Calculated properties

According to HSE06 on r2SCAN+rVV10 geometries, antipolar orthorhombic (Pbca) ZrO2 with La on 6.25% of the cation sites, Sc on 6.25% of the cation sites and compensating vacancies on 3.12% of the O sites (stress-free, one quasi-random Zr28La2Sc2O62 cell) (remark: not checked against measurements) has a calculated Eg (counting any defect levels) of 4.97 eV.